crystal  space group  method  result
MnVO4  I41md  HSE06  theoretical min. direct gap 2.10 eV; density ρ 5.01 g cm⁻³
Cs2FeO(PO4)  P2_1/m, monoclinic  r²SCAN+U  density ρ 4.09 g cm⁻³; energy relative to competing phases -1 meV atom⁻¹
Ba2MnScO5  Pnma  r²SCAN+U  ΔE_f -3.03 eV/atom
Ac2MgSiO6  Fm-3m, cubic  r2SCAN  net magnetic moment μ 0.00 μB per atom
RbMnCl4  R-3  r²SCAN+U  density ρ 2.77 g cm⁻³; energy relative to competing phases 32 meV atom⁻¹
CaCuSF  P4/nmm, tetragonal  r2SCAN  cell volume per atom 15.0 Å³/atom
Na4AgBr5  R-3m  HSE06  theoretical band gap 3.99 eV
HfGeO4  I41/a  the Bethe-Salpeter equation (on r²SCAN's bands)  BSE binding energy of the lowest singlet exciton 0.612 eV; splitting between the lowest singlet and the lowest bright exciton 0.000 meV; energy of the first non-dark singlet exciton relative to the lowest singlet 0.000 meV; total oscillator strength of the lowest bright exciton 1.47 per nm³; f_osc (first bright exciton, optimal polarization) 2.2 per nm³; exciton singlet–triplet splitting 89.2 meV
TlNbTe2  P-3m1  r2SCAN  net magnetic moment μ 0.00 μB per atom
BaAg2SiTe4  I-42m, tetragonal  r²SCAN+rVV10  density ρ 5.88 g cm⁻³; cohesive energy (E_coh) 3.54 eV/atom
Ni4CrCl10  Pnnm  r²SCAN+U+rVV10  density ρ 3.65 g cm⁻³; energy relative to competing phases 65 meV atom⁻¹
Hf3Zr3N8  R3  HSE06  theoretical band gap 1.73 eV